When Pna21 BeSiN2(010) on R-3c Ga2O3(10-11) is calculated with r²SCAN+rVV10 with HSE06 band edges, the valence-band offset (film minus the substrate) is 1.54 eV and the conduction-band offset (film minus the substrate) is 3.40 eV. When a tetragonal TeO2(110)/fluorite CaF2(111) heterostructure is calculated with r²SCAN+rVV10 with HSE06 band edges, the valence-band offset (film minus the substrate) is 2.75 eV and the conduction-band offset (film minus the substrate) is -2.62 eV. When R-3m NaTmS2(10-14) on P63/mmc WSe2(0001) is calculated with r²SCAN+rVV10 with HSE06 band edges (remark: 4f levels left out), the valence-band offset (film minus the substrate) is -0.637 eV and the conduction-band offset (film minus the substrate) is 1.11 eV. We ran r²SCAN+rVV10 with HSE06 band edges on P-3m1 La2O3(0001) on Fm-3m HfO2(111) and found that its valence-band offset (film minus the substrate) is 0.990 eV and its conduction-band offset (film minus the substrate) is 0.832 eV. When a tetragonal ZrO2(100)/tetragonal HfO2(100) heterostructure, lattice match 3 is calculated with r²SCAN+rVV10 with HSE06 band edges, the valence-band offset (film minus the substrate) is -0.132 eV and the conduction-band offset (film minus the substrate) is -0.745 eV. We ran r²SCAN+rVV10 with HSE06 band edges on a rock-salt KF(100)/rhombohedral KDyS2(10-14) heterostructure (remark: 4f levels left out) and found that its valence-band offset (film minus the substrate) is -4.77 eV and its conduction-band offset (film minus the substrate) is 0.470 eV. When a zircon-type HfSiO4(100)/zircon-type ZrSiO4(100) heterostructure is calculated with r²SCAN+rVV10 with HSE06 band edges, the valence-band offset (film minus the substrate) is -0.0943 eV and the conduction-band offset (film minus the substrate) is 0.706 eV. We ran r²SCAN+rVV10 with HSE06 band edges on a cubic AgCl(110)/cubic SiGe(110) heterostructure and found that its valence-band offset (film minus the substrate) is -2.24 eV and its conduction-band offset (film minus the substrate) is -0.889 eV. When a trigonal SnS2(0001)/6H SiC(10-10) heterostructure, lattice match 3 is calculated with r²SCAN+rVV10 with HSE06 band edges, the valence-band offset (film minus the substrate) is -0.397 eV and the conduction-band offset (film minus the substrate) is -1.03 eV. We ran r²SCAN+rVV10 with HSE06 band edges on an antifluorite K2Te(111)/cubic Rb2Se(111) heterostructure and found that its valence-band offset (film minus the substrate) is 0.265 eV and its conduction-band offset (film minus the substrate) is 0.415 eV. When a rhombohedral RbTbS2(10-14)/rhombohedral BaTiO3(11-20) heterostructure is calculated with r²SCAN+rVV10 with HSE06 band edges (remark: 4f levels left out), the valence-band offset (film minus the substrate) is 2.30 eV and the conduction-band offset (film minus the substrate) is 1.76 eV. When Fm-3m NaF(100) on Pnma Ca3AsN(100) is calculated with r²SCAN+rVV10 with HSE06 band edges, the valence-band offset (film minus the substrate) is -6.92 eV and the conduction-band offset (film minus the substrate) is 0.282 eV. When Fm-3m CaS(100) on P4/nmm BaHfN2(001) is calculated with r²SCAN+rVV10 with HSE06 band edges, the valence-band offset (film minus the substrate) is -0.701 eV and the conduction-band offset (film minus the substrate) is 0.553 eV. We ran r²SCAN+rVV10 with HSE06 band edges on a 4H SiC(11-20)/foordite SnNb2O6(100) heterostructure and found that its valence-band offset (film minus the substrate) is 0.246 eV and its conduction-band offset (film minus the substrate) is 0.907 eV. We ran r²SCAN+rVV10 with HSE06 band edges on an orthorhombic MgGeN2(010)/orthorhombic Bi2GeO5(100) heterostructure and found that its valence-band offset (film minus the substrate) is 0.610 eV and its conduction-band offset (film minus the substrate) is 1.24 eV. We ran r²SCAN+rVV10 with HSE06 band edges on C2/m Y2Si2O7(010) on I4/mmm BaO2(110) and found that its valence-band offset (film minus the substrate) is -1.02 eV and its conduction-band offset (film minus the substrate) is 1.74 eV. We ran r²SCAN+rVV10 with HSE06 band edges on a cubic BaF2(111)/orthorhombic CsCuO(110) heterostructure and found that its valence-band offset (film minus the substrate) is -5.91 eV and its conduction-band offset (film minus the substrate) is 0.742 eV. When an orthorhombic SrHfO3(001)/rhombohedral CdCN2(11-20) heterostructure is calculated with r²SCAN+rVV10 with HSE06 band edges, the valence-band offset (film minus the substrate) is -1.29 eV and the conduction-band offset (film minus the substrate) is 0.853 eV. When F-43m ZnS(110) on F-43m SiGe(110) is calculated with r²SCAN+rVV10 with HSE06 band edges, the valence-band offset (film minus the substrate) is -2.05 eV and the conduction-band offset (film minus the substrate) is 0.343 eV. When a cubic RbF(100)/orthorhombic PbZrO3(100) heterostructure is calculated with r²SCAN+rVV10 with HSE06 band edges, the valence-band offset (film minus the substrate) is -2.97 eV and the conduction-band offset (film minus the substrate) is 1.23 eV. When a rock-salt MgO(100)/tetragonal CdGeAs2(100) heterostructure is calculated with r²SCAN+rVV10 with HSE06 band edges, the valence-band offset (film minus the substrate) is -2.99 eV and the conduction-band offset (film minus the substrate) is 3.25 eV. We ran r²SCAN+rVV10 with HSE06 band edges on a rhombohedral LaCuO2(11-20)/TiO2(100) (P42/mnm) heterostructure and found that its valence-band offset (film minus the substrate) is 2.16 eV and its conduction-band offset (film minus the substrate) is 2.60 eV. When a cubic ZnS(110)/orthorhombic Y3TaO7(100) heterostructure is calculated with r²SCAN+rVV10 with HSE06 band edges, the valence-band offset (film minus the substrate) is 0.745 eV and the conduction-band offset (film minus the substrate) is -0.916 eV. When a cubic CsF(100)/monoclinic As2Se3(010) heterostructure is calculated with r²SCAN+rVV10 with HSE06 band edges, the valence-band offset (film minus the substrate) is -1.64 eV and the conduction-band offset (film minus the substrate) is 3.74 eV.